Computed values

α-quartz GeO2, (V(O)–V(O)) defect complex, charge +1, spin 1/2, about C1 symmetry, nucleus: Ge with 4 O at 1.70 to 1.92 Å, part of the defect, 4.74 Å from the atom with the most spin | r²SCAN on HSE06 geometries (remark: this charge is never the stable one; the isotropic part lacks core polarization) | isotropic ⁷³Ge hyperfine coupling a 0.01 MHz | axial ⁷³Ge hyperfine coupling b (A∥ = a + 2b) -0.03 MHz
Ge, (B(Ge)–V(Ge)) defect complex, at the measured lattice, charge 0, spin 1/2, about Cs symmetry, nucleus: Ge with 3 Ge at 2.47 to 2.54 Å, 3.61 Å from the atom with the most spin, mean of 2 alike | DD-PBE0 on HSE06 geometries (remark: sensitive to the k-mesh; rough, as it's sensitive to the k-mesh; the isotropic part lacks core polarization) | isotropic ⁷³Ge hyperfine coupling a -29.0 MHz | axial ⁷³Ge hyperfine coupling b (A∥ = a + 2b) -1.01 MHz
zinc-blende Si0.5Ge0.5, (B(Ge)–V(Si)) defect complex, an ordered alloy, charge 0, spin 1/2, about Cs symmetry, nucleus: Ge with 3 Si at 2.39 to 2.40 Å, with the most spin | DD-PBE0 on HSE06 geometries (remark: the isotropic part lacks core polarization) | isotropic ⁷³Ge hyperfine coupling a -131 MHz | axial ⁷³Ge hyperfine coupling b (A∥ = a + 2b) -17.8 MHz
alpha-quartz O2Si (space group P3_221, trigonal), (C(Si)–Ge(Si)) defect complex, charge +1, spin 1/2, about C1 symmetry, nucleus: Ge with 4 O at 1.71 to 1.82 Å, part of the defect, 4.14 Å from the atom with the most spin | PBEsol on HSE06 geometries (remark: the isotropic part lacks core polarization) | isotropic ⁷³Ge hyperfine coupling a 0.20 MHz | axial ⁷³Ge hyperfine coupling b (A∥ = a + 2b) -0.03 MHz